DFT results

1. Au₃Ga₄RhSr₂ (P4̄m2): r2SCAN meta-GGA 4d orbital population per Rh atom (occupied states) 8.5, mean energy of the filled rhodium 4d states measured from the Fermi level -2.24 eV, 5d orbital population per Au atom (occupied states) 9.6, mean energy of the filled gold 5d states measured from the Fermi level -5.23 eV, 4s orbital population per Ga atom (occupied states) 1.4, mean energy of the filled gallium 4s states measured from the Fermi level -6.43 eV
2. C₁₈H₂₀Cd₂N₁₀O₁₂ (P1̄): r2SCAN+rVV10 2p orbital population per N atom (occupied states) 3.4, occupied N 2p band center relative to the valence band maximum -4.26 eV, 1s orbital population per H atom (occupied states) 0.6, occupied H 1s band center relative to the valence band maximum -6.11 eV
3. Ca₂Ir₂Sn (C2/c): r2SCAN meta-GGA 5d orbital population per Ir atom (occupied states) 8.4, mean energy of the filled iridium 5d states measured from the Fermi level -2.40 eV, 5s orbital population per Sn atom (occupied states) 1.6, mean energy of the filled tin 5s states measured from the Fermi level -7.86 eV, 5p orbital population per Sn atom (occupied states) 3.1, mean energy of the filled tin 5p states measured from the Fermi level -3.12 eV
4. As₄HfPd₄Zr₂ (Pm): r2SCAN meta-GGA 4s orbital population per As atom (occupied states) 1.5, mean energy of the filled arsenic 4s states measured from the Fermi level -12.02 eV, 4p orbital population per As atom (occupied states) 3.7, mean energy of the filled arsenic 4p states measured from the Fermi level -4.08 eV